tetragonal Hf-Zr-Ga compound HfZr2Ga2 (#127) by SevenNet-l3i5 (machine-learned potential) (remark: without LO-TO splitting) -> highest-frequency Γ mode without LO–TO splitting 257 cm⁻¹
Ba2Sr2Bi2S (I4/mmm) by r2SCAN -> E_form -1.52 eV per atom